Calculated properties

We ran HSE on the Zn–Mg complex (Zn_Ga–Mg_Ga) in beta-gallium oxide (charge 0, spin 1, on the Ga site with 4 O at a mean 1.84 Å and the Ga site with 6 O at a mean 2.00 Å, about C1 symmetry, nucleus: Ga with 4 O at 1.81 to 1.90 Å, 4.81 Å from the atom with the most spin) (remark: the ground state is unsure) and found that its ⁶⁹Ga nuclear quadrupole coupling eQV_zz/h is 29.8 MHz, its quadrupolar asymmetry parameter ηQ is 0.67, its Voronoi atomic spin population ρ is -0.006 electrons, its s contribution to the site's PAW-sphere spin magnetisation is -0.004 electrons, its Np↑ − Np↓ in the atom's PAW sphere is -0.009 electrons and its d-orbital spin population in the atom's PAW sphere is 0.004 electrons. We ran PBEsol ΔSCF on HSE06 geometries on an O atom (bonded to 4 Hf at 2.08 to 2.25 Å; 2.6 Å from the defect's centre; 5.1 Å into the monoclinic HfO2 from the interface) at an O vacancy (charge -2; 5.9 Å into the monoclinic HfO2 from the interface) in a stack of monoclinic HfO2(001) on amorphous SiO2 (remark: atoms' shifts narrowly missed their lab check; one small model of the interface) and found that its O 1s CLS vs. the average BE in the defect-free m-HfO₂ interior is -0.02 eV, its initial-state term of ΔEB(O 1s) relative to the mean EB inside defect-free monoclinic HfO₂ is 0.10 eV and its final-state relaxation contribution to the O 1s BE shift relative to the average for atoms inside pristine monoclinic HfO₂ is -0.12 eV. We ran r²SCAN + harmonic transition-state theory on an In dangling bond on an In atom backed by two As and two O, near the interface of Al₂O₃ with In-terminated InAs(001) (1.0 Å into the InAs from interface 1, the upper cation-terminated (001) face of InAs against Al2O3, total charge +1, reaction: In-H + H on an anion → bare In + H2) (remark: one path at one site in one model; may include a change elsewhere in the stack; only H's modes are counted, with one too many at the saddle; no tunnelling; not checked against measurements) and found that its hydrogen/deuterium rate ratio of the back reaction at 125 °C is 0.7 and its hydrogen/deuterium rate ratio of the back reaction at 400 °C is 0.9. When the Ge–F complex (Ge_La–F_O) in hexagonal lanthanum oxide (P3̄m1, No. 164) (charge -1, spin 1/2, on the O site with 4 La at a mean 2.39 Å, about C1 symmetry, nucleus: La with 7 O at 2.35 to 2.81 Å, 3.9 Å from the atom with the most spin) is calculated with PBEsol on HSE06 geometries (remark: this charge is never the stable one), the Voronoi atomic spin population ρ is 0.008 electrons. We ran r²SCAN+rVV10 on the etch step (*Si)3Si(OCH3) + HF(g) → (*Si)2SiF(OCH3) + *SiH (HF breaking the Si-Si back bond) on Si(111):H (1 H per top Si) (simulation box with 1.15 nm² in-plane area) (remark: its k-points omit Γ, so the gap may be too wide) and found that its vacuum-aligned HOMO level of the starting slab is -4.88 eV and its energy of the lowest unoccupied state of the initial slab, referenced to vacuum is -3.46 eV. When IrH(PF₃)₄(a) → IrH(PF₃)₃(a) + PF₃(a) on phosphorus-precovered iridium (111) at 5.0 P nm⁻² (slab area 1.61 × 10⁻¹⁴ cm² per cell) is calculated with rev-vdW-DF2, the d(Ir–P) at the transition state for the bond being cleaved is 2.54 Å, the rigid-slab imaginary frequency at the first-order saddle point, given as a positive number is 83 cm-1, the Q_ads^TS (Bader, net) is 0.26 e and the ZPE correction to the forward barrier is -0.03 eV. When a Sc-on-Ge substitution (Sc_Ge) in orthorhombic germanium selenide is calculated with DD-RSH-CAM (remark: this method missed its lab check), the highest stable charge state is 1 e. We ran DD-PBE0 on HSE06 geometries on the O–N complex (O_N–N_O) in sinoite (disilicon dinitride oxide) (charge +1, spin 1/2, about C1 symmetry, nucleus: Si with 3 N at 1.66 to 1.70 Å and 1 O at 1.78 Å, 1.66 Å from the atom with the most spin) and found that its Voronoi atomic spin population ρ is 0.002 electrons. When a freestanding 0.83-nm-diameter nanowire oriented along the [100] direction of cubic triniobium aluminide (Pm3̄n, No. 223) (periodic Al₄Nb₁₂ cell of 16 atoms, current parallel to the wire, at 300 K) is calculated with r²SCAN (remark: not checked against measurements; magnetic here, unlike the bulk, perhaps spuriously; another spin state competes; another spin state is nearly tied, and may conduct very differently; very sensitive to the Fermi level), the G_ball (ΔEF = -0.2 eV) is 4.39 G₀, the G_ball (ΔEF = -0.1 eV) is 3.52 G₀, the G_ball (ΔEF = +0.1 eV) is 3.18 G₀ and the G_ball (ΔEF = +0.2 eV) is 5.17 G₀. When cubic BN (F-43m) with O on 6.25% of the N sites (5.3×10²¹ cm⁻³) (periodic array of neutral dopants, at the undoped r2SCAN lattice, no spin-orbit coupling) is calculated with HSE06 on r²SCAN geometries (remark: not checked against measurements), the Fermi level position above the CBM (pristine host, same electron density, compensating jellium) is 1.209 eV. We ran HSE on N on O's site next to N on O's site in monoclinic HfO2 (P21/c) (in its lowest form at each charge) (remark: the spin is unsure; the supercell may bias an open shell's anisotropy; its two charges lie on unlike sites or axes; not checked against measurements) and found that its ε(+3/+2) − E_VBM at ΔV/V = -1.5% (hydrostatic) is 2.092 eV, its ε(+3/+2) − E_VBM at ΔV/V = +1.5% (hydrostatic) is 2.123 eV, its CTL (+3/+2) referenced to the valence band edge, -2% in-plane biaxial strain on (001) is 2.180 eV, its CTL (+3/+2) referenced to the valence band edge, +2% in-plane biaxial strain on (001) is 2.060 eV, its (+3/+2) charge transition level above the VBM at -1% strain under uniaxial stress along [100] is 2.112 eV and its (+3/+2) charge transition level above the VBM at +1% strain under uniaxial stress along [100] is 2.079 eV. We ran r²SCAN on interstitial K in cubic Sc2O3 (Ia-3) and found that its dNN(K–O) at q = 0 is 2.31 Å. When the Li–Al complex (Liᵢ–Al_Si) in alpha-quartz silica (ground-state configuration in each charge state) is calculated with DD-r²SCAN (remark: not checked against measurements), the (0/1+) charge transition level above the VBM is 1.99 eV, the dε(+1/0)/dP, referenced to the VBM is 17 meV/GPa and the pressure coefficient of EC − ε(+1/0) is 111 meV/GPa. We ran r²SCAN+rVV10 on the ligand transfer F* + SnCl4 → Cl* + SnFCl3, which hands Cl to a top Zn atom (originally bonded to 5 F) on ZnF₂ surface with (110) orientation (periodic surface cell, 1.65 nm² in area) and found that its TS Bader partial charge on the reacting Zn atom is 1.46 e, its TS Bader partial charge on the reacting F atom is -0.77 e, its TS Bader partial charge on the reacting Sn atom is 2.32 e and its TS Bader partial charge on the reacting Cl atom is -0.61 e. When Pd at the coincidence-site interface formed by Cu(111) and 3C-SiC(1̄1̄1̄) with C termination (solute coverage 1 atom per 0.72 nm², 13:9 coincidence cell, 13.9° rotation, SiC strained -1.4% and -1.4%) is calculated with GGA-PBEsol (remark: not checked against measurements; an idealized interface, with no sites tried inside the SiC), the lowest segregation energy, referenced to a substitutional site in bulk Cu (negative values favour segregation) is 0.01 eV. When a Zn atom (bonded to 4 O; 2.57 Å from the defect) (the lower in coupling of 2 such) at interstitial H (charge +1; as a hydroxyl; nearest metals Zn at 2.3 Å, Zn at 2.3 Å, Zn at 2.5 Å, Zn at 2.6 Å and Zn at 2.6 Å) in non-crystalline Ga-Zn oxide of metal composition Ga:Zn = 1:5 is calculated with HSE06 on r²SCAN geometries (remark: such values missed their lab check; a learned potential made the glass), the ⁶⁷Zn C_Q is 26.4 MHz.